According to DFT-HSE06, Li on Ga's site in zinc-blende GaP [F-43m] (charge -1, spin 1/2, about C3v symmetry, nucleus: Ga with 4 P at 2.33 to 2.38 Å, 6.01 Å from the atom with the most spin, mean of 3 alike) (remark: rough, as it's sensitive to the k-mesh; the isotropic part lacks core polarization) has an A_iso(⁶⁹Ga) of 3.15 MHz and an axial hyperfine coupling constant b of ⁶⁹Ga (with A∥ = a + 2b) of 3.78 MHz. According to r2SCAN+rVV10, a Pca2_1 Hf₀.₅Zr₀.₅O₂(111) ferroelectric capacitor with Pt(111) electrodes under short-circuit boundary conditions (6 cation planes thick, ordered alloy, fcc Pt strained to fit the film, abrupt single-domain model, polarization counted from cubic fluorite, with La in place of all the outermost cations and 1/2 O removed for each outermost cation at its top interface, polarized toward the top interface, planes counted from the interface that the polarization points away from) (remark: not checked against measurements; an electrode reconstructed) has a DOS(E_F) of cation plane 1 of 0.030 per eV per cation, a DOS(E_F) of cation plane 2 of 0.0020 per eV per cation, a DOS(E_F) of cation plane 3 of 0.00011 per eV per cation, a DOS(E_F) of cation plane 4 of 9.3e-05 per eV per cation, a DOS(E_F) of cation plane 5 of 0.0010 per eV per cation and a DOS(E_F) of cation plane 6 of 0.043 per eV per cation. At the DFT-r2SCAN level, a N vacancy defect adjacent to Al-site Ca in aluminium nitride (AlN) (in its lowest form at each charge) (remark: not checked against measurements) shows a minimum principal component of the elastic dipole tensor for q = 0 (positive = expansive) of 7.8 eV, a median of the three elastic dipole tensor eigenvalues for the defect with charge 0 (positive when the crystal tends to expand) of 11.1 eV and a highest principal component of the elastic dipole tensor, P_max (charge state 0, positive for expansion of the host) of 16.3 eV. At the PBE0-D3(BJ)//ωB97X-D3(BJ) level, the gas-phase ligand exchange Ru(acac)2(CO)2 + BH3 → RuH(acac)(CO)2 + BH2OC(CH3)(CHC(CH3)(O)) (acac: acetylacetonate) (remark: not checked against measurements) shows a ΔH_TS (298 K, singlet, step 2 of 2, vs. separated reactants) of -62.4 kJ/mol. At the r2SCAN ΔSCF on r2SCAN+rVV10 geometries level, an N atom (in C7H12HfNO; bonded to 2 C and Hf, and to Hf of the surface) of the adsorbed product of the step O-Hf(C5H5)(NMe2)2* + H2O → O-Hf(C5H5)(NMe2)(OH)* + HNMe2 (earlier: HfCp(NMe2)3 binds at O-H and loses NMe2 as HNMe2) on hydroxylated monoclinic HfO2(001), with 7.6 bridging OH per nm² (coverage 0.95 per nm²) (remark: its lab check passed, but had no case like this; the product may have lower forms) shows a N 1s binding energy (referenced to the vacuum level of the adsorbate-free surface, calibrated to one measured line) of 402.84 eV. According to DFT-r2SCAN, interstitial Ta in gallium mononitride (GaN) (charge +3, atom: N with 1 Ta at 1.97 Å and 3 Ga at 1.98 to 1.99 Å, 2.0 Å from the defect) (remark: metastable, as the same atoms form a lower defect) has a ground-state Bader charge of N of -1.59 e and a Δq_Bader(N) relative to the pristine bulk of 0.02 e. At the DFT-r2SCAN level, La-site Cr in hexagonal lanthanum sesquioxide (net spin 5 μB at charge -2 and 4 μB at charge -3) (remark: one charge is never the lowest (negative U); the spin is unsure; it has rearranged away from the named sites; one vibration describes it poorly; such values missed their lab check) shows a Huang–Rhys factor in charge state -2, starting from the geometry of charge state -3 of 47, an effective phonon energy ħΩ in charge state -2, along the -2/-3 configuration coordinate of 15 meV and an effective phonon energy ħΩ in charge state -3, along the -2/-3 configuration coordinate of 15 meV. At the DFT-r2SCAN level, S on O's site next to Sn on Si's site in alpha-quartz SiO2 [P3221] (net spin 1 μB at charge +3 and 0 μB at charge +2, in a metastable form at charge +2) (remark: it has rearranged away from the named sites; one charge is never the lowest (negative U); an unsure charge correction; such values missed their lab check) shows an energy released on relaxing charge state +3 from the equilibrium geometry of charge state +2 to its own of 1.40 eV, a Huang–Rhys factor in charge state +3, starting from the geometry of charge state +2 of 51, an effective phonon energy ħΩ in charge state +3, along the +3/+2 configuration coordinate of 22 meV, an energy released on relaxing charge state +2 from the equilibrium geometry of charge state +3 to its own of 1.40 eV, a Huang–Rhys factor in charge state +2, starting from the geometry of charge state +3 of 51 and an effective phonon energy ħΩ in charge state +2, along the +3/+2 configuration coordinate of 22 meV. According to HSE06 on r2SCAN geometries, an O atom (bonded to 2 In and 2 Ga; 2.44 Å from the defect) at an O vacancy holding two H (charge 0; as two H on metals; the missing O was bonded to 3 In and 1 Ga; nearest metals In at 2.1 Å, Ga at 2.2 Å, In at 2.3 Å, In at 2.4 Å and In at 3.3 Å) in amorphous In-Ga mixed oxide with a molar In-to-Ga ratio of 3:1 (remark: such values missed their lab check; a learned potential made the glass) has a ¹⁷O quadrupolar coupling constant C_Q of 3.41 MHz. At the DFT-r2SCAN level, H diffusion along the Mo(110)/N-terminated TiN(111) coincidence interface (matched at 14:13 surface cells, rotated by 0.8°, TiN strained by 0.2% and -2.7%) (remark: this method missed its lab check; an idealized interface) shows a barrier to interstitial diffusion of H along [1̄11] of 0.71 eV and a barrier to interstitial diffusion of H along [11̄2] of 0.71 eV. According to transition-state theory on RPBE with r2SCAN+rVV10's prefactor, a single In atom adsorbed at the B step edge (triangular microfacet) of Au(111) (remark: the same calculation in r2SCAN+rVV10 missed its lab check on barriers) has a per-path rate constant for interlayer hopping down the step at 25 °C of 5e+09 s⁻¹ and a per-path rate constant for interlayer hopping down the step at 100 °C of 1.4e+10 s⁻¹. At the DFT-r2SCAN level, an In atom (bonded to 6 O; to 5 O without the defect; 3.91 Å from the defect) at an O vacancy holding one H (charge -1; as H on metal; the missing O was bonded to 2 In and 1 Ga; nearest metals Ga at 1.6 Å, In at 1.6 Å, In at 2.8 Å, Ga at 3.2 Å and Zn at 3.5 Å) in amorphous In-Ga-Zn oxide (In:Ga:Zn = 2:1:2) (remark: such values missed their lab check, which had only other elements; a learned potential made the glass; it may ionize in a larger cell; metals trap two of the electrons, and in HSE06 such forms are almost never as stable as charge +1) shows a ¹¹⁵In NQCC (C_Q) of 182 MHz and a η (EFG) of 0.86. According to B3LYP-D4/C-PCM with no outer waters, [VF₃(OH)(H₂O)₂]⁻ in aqueous solution (distorted octahedral, triplet) has an internuclear distance between the most positively charged H and the O bonded to it of 0.971 Å, a zero-point energy (ZPE) of 175.1 kJ/mol and a coordination number of V of 6. According to r2SCAN+rVV10, a C atom (in a molecule with no bond to the surface; bonded to 3 C and Ru; one of 3 alike) of intact adsorbed (2,4-dimethylpentadienyl)(ethylcyclopentadienyl)ruthenium on a-Al₂O₃ (7.2 OH/nm²) (coverage 0.90 per nm²) (remark: one small patch, and a learned potential made the glass; the surface is metastable, as it has a lower form) has a shortest C–C bond length of 1.43 Å, a d_max(C–C) of 1.50 Å, a bond length d(C-Ru) of 2.17 Å and a height relative to the topmost heavy atom of the surface before adsorption of 1.7 Å. At the DFT-r2SCAN level, an O atom (bonded to 2 In and 2 Zn at 1.92 to 2.16 Å) in amorphous In-Ga-Zn-O (In:Ga:Zn = 5:1:6) (defect-free, quenched sample 7) (remark: such values missed their lab check; a learned potential made the glass) shows a ¹⁷O quadrupolar coupling constant C_Q of 2.46 MHz and a η (EFG) of 0.35. According to LAK on r2SCAN geometries, an O atom (bonded to 1 In and 2 Ga; 2.82 Å from the defect) at interstitial H (charge +1; as a hydroxyl; nearest metals Ga at 2.3 Å, Ga at 2.4 Å, Ga at 2.7 Å, Ga at 2.8 Å and In at 2.9 Å) in amorphous In-Ga mixed oxide with a molar In-to-Ga ratio of 1:1 (remark: such values missed their lab check; a learned potential made the glass) has a ¹⁷O quadrupolar coupling constant C_Q of 3.74 MHz. At the ωB97M-V/SMD//B3LYP-D4 level, the aqueous cleavage of the Si-Ge bond of SiF3-Ge(SiH3)3 (a cluster model of SiGe) by OH⁻ (3 further explicit waters, etchant at 1 mol/L, associative path) (remark: this method missed its lab check) shows an electronic energy of the fourth intermediate relative to the separated reactants (with the bond broken and a new group on the center) of -150.4 kJ/mol, an electronic energy of TS5 relative to separated reactants, H transfer of -137.9 kJ/mol and an electronic energy of the exit-channel complex relative to the separated-reactant asymptote of -230.4 kJ/mol. At the r2SCAN molecular dynamics level, one impact of a neutral 25 eV H atom on NH₂- and NH-containing a-Si₃N₄ in a rearranged atomic configuration (incident along the normal, on a line that passes 1.12 Å from N 4.2 Å below the top and 0.41 Å from Si 5.2 Å below the top, slab at 0 K, at the moment of the greatest force on the projectile) (remark: the slab is thin for this impact; one trajectory, not a mean; a learned potential made the glass) shows a projectile position along the inward surface normal, with the highest host atom as zero of 4.64 Å. According to rev-vdW-DF2, the reaction H2* → 2 H* on Al-terminated Al3Ti(110) precovered with 11.4 Cl per nm² (1.4 nm² cell) (remark: not checked against measurements; the surface itself rearranges; an adsorbed state may be short-lived; the layer rearranges into a lower form than its reference; the layer has a lower arrangement that the search missed; may include a further rebuilding of the surface) has a reaction energy at infinite separation of the adsorbed species of -0.49 eV. At the HSE06 on r2SCAN geometries level, an O atom (bonded to 2 In and 2 Zn; 3.56 Å from the defect) at an O vacancy holding one H (charge -1; as H on metal; the missing O was bonded to 4 Zn; nearest metals Zn at 1.7 Å, Zn at 1.8 Å, Zn at 2.3 Å, Zn at 3.2 Å and Zn at 3.4 Å) in amorphous In-Zn oxide (In:Zn = 1:2) (remark: such values missed their lab check; a learned potential made the glass; it may ionize in a larger cell; metals trap two of the electrons, and in HSE06 such forms are almost never as stable as charge +1; includes a lasting rearrangement of the glass) shows a ¹⁷O quadrupolar coupling constant C_Q of 2.15 MHz. According to ωB97M-V/C-PCM//B3LYP-D4, the aqueous cleavage of the Si-N bond of SiF3-N(SiH3)2 (a cluster model of silicon nitride) by water (4 further explicit waters, in pure water, associative path) (remark: this method missed its lab check) has a G(TS4) − G(separated reactants) for Si-N cleavage at 25 °C of 19.4 kJ/mol and a G(product complex) − G(separated reactants) at 25 °C of -11.6 kJ/mol. According to ωB97M-V/SMD//B3LYP-D4, the aqueous-phase reaction between H₂O and Sn(OH)₃(OSnF₂(OH)) producing SnF₂(OH)₂ and Sn(OH)₄ (undissociated molecules at 1 mol/L in pure water, no explicit solvent) (remark: checked against only a few measurements) has a reaction Gibbs energy Δ_rG at 25 °C of -14.3 kJ/mol and a ΔE_rxn (electronic) of 19.0 kJ/mol. At the DFT-HSE06 level, In-site Ag in cubic ordered In₀.₂₅Al₀.₇₅P [P4̄3m, no. 215] (an ordered alloy) shows a free-to-bound emission linewidth at 300 K (electron capture in charge state -1) of 0.26 eV. At the rev-vdW-DF2 level, the reaction Si2Cl6* → 2 SiCl3* on Ni-terminated δ-Ni2Si(100) (axes b < a < c) precovered with 13.4 Si per nm² (1.05 nm² cell) (remark: not checked against measurements; the surface itself rearranges) shows a reaction energy at infinite separation of the adsorbed species of -1.70 eV.